| formula | case | theory | remark | result |
|---|---|---|---|---|
| α-cristobalite SiO2(101) with 4.9 single silanols per nm² | band of the symmetric C-H stretch of CH3 bonded to N (2 modes per cell) at the reacting site after the step O-H* + Mo(NtBu)2(NMe2)2 → O-Mo(NtBu)2(NMe2)* + HNMe2, 1.6 nm² cell | rev-vdW-DF2 | the product may have lower forms | mean length of the bonds involved in the stretch 1.108 angstrom |
| pristine Si(001)(2×1) | band of the O-H stretch of OH bonded to Si (one mode per cell) at the reacting site after the step H2O(g) → OH* + H* (at the two atoms of one dimer (bare Si and bare Si)), 2.4 nm² cell | r2SCAN+rVV10 | the product may have lower forms | mean length of the bonds involved in the stretch 0.962 angstrom; bond-parallel Cartesian force constant k_∥ between the two bonded atoms 49.6 eV/Å² |